Simulation summary

- CsDy2Cl7 [Pnma, #62]: r2SCAN+rVV10 B0 22 GPa
- Ba2Cu2ThSe5 [C2/m, #12]: HSE06 hybrid DFT calculated lowest direct bandgap 1.48 eV
- Zr3SiO8 [I-42m]: PBE0 enthalpy of formation -3.40 eV atom⁻¹
- ordered Mg0.8Cd0.2Te [P3m1, #156]: DD-RSH-CAM with spin-orbit coupling calculated band gap 2.89 eV
- ordered Hg0.5Zn0.5SiAs2 [I-4, #82]: r2SCAN+rVV10 enthalpy of formation -0.14 eV atom⁻¹
- BeCdGe2P4 [I-4, #82]: Boltzmann equation in r2SCAN+rVV10 coherence fraction κC/(κP + κC) at 300 K from r2SCAN BTE calculations 0.27 %, ratio of maximum to minimum directional lattice thermal conductivity at 300 K from the Boltzmann transport equation with the r2SCAN functional 1.22, worst-direction phonon thermal conductivity kph at 300 K (Boltzmann transport, r2SCAN) 17.73 W m⁻¹ K⁻¹, r2SCAN Boltzmann-equation mean phonon linewidth relative to frequency at 300 K 0.47 %, average lattice thermal conductivity at 300 K (r2SCAN+rVV10) 20.4 W m⁻¹ K⁻¹
- ordered ZnSn0.5Si0.5P2 [I-4, #82]: an optimally tuned hybrid with spin-orbit coupling calculated band gap 1.96 eV
- SmRu2Si2 [I4/mmm], gap: HSE06: Meep, on r2SCAN mask ΔBF between two pitches 6.9 nm, contrast of the reticle's dense line/space pattern 99.2 %
- FeCo2 [P4/mmm], (103) surface: r2SCAN meta-GGA surface energy per unit area 2.56 J m⁻²
- CaMnO3 [Pnma]: Boltzmann equation in r2SCAN+U (remark: without scattering by spins) ratio of maximum to minimum directional lattice thermal conductivity at 300 K from the Boltzmann transport equation with r2SCAN+U 1.06, minimum over directions of the lattice thermal conductivity κl at 300 K from Boltzmann transport using r2SCAN with a Hubbard U correction 8.45 W m⁻¹ K⁻¹, mean phonon thermal conductivity κph at 300 K calculated using r2SCAN with a Hubbard U correction 8.80 W m⁻¹ K⁻¹ [measured: thermal conductivity = 3.5 W/(m K) (orthorhombic perovskite, undoped, approximate)]
- NaMgAl3 [I-4m2, #119]: r2SCAN meta-GGA root-mean-square Fermi speed ⟨v_F²⟩^(1/2) 8.90 10⁵ m/s, ħω_p,a 5.99 eV, plasma frequency along the b axis 5.99 eV, plasma frequency for light polarized along c 3.42 eV
- CaReN3 [C2/c, #15]: HSE06 hybrid DFT calculated band gap 2.82 eV